DFT results

r²SCAN run on interstitial B at the (211) twin boundary in θ-CuAl2, most stable interstitial site, one solute atom per 0.74 nm² (remark: not checked against measurements) finished: segregation energy from the CuAl2 lattice interior, interstitial reference site (negative = stable segregation) = -0.62 eV